Calculated properties

Task: estimate the Stillinger-Weber (force field) result for HgZnSTe (R3m).
Answer: bulk modulus 65 GPa

Q: What does PBE give for GeSi$_4$C$_5$ (I$\bar{4}$m2, #119)?
A: The bulk modulus is 204 GPa.

Task: estimate the SevenNet-l3i5 (machine-learned potential) result for HgAlInTe$_2$Se$_2$ (C2, #5).
Answer: bulk modulus 25 GPa

Q: What does PBEsol give for tungsten (Im$\bar{3}$m, #229)?
A: The bulk modulus is 326 GPa.
As measured, W (Im-3m) has a bulk modulus of 311 GPa (bcc, single crystal, 300 K, adiabatic).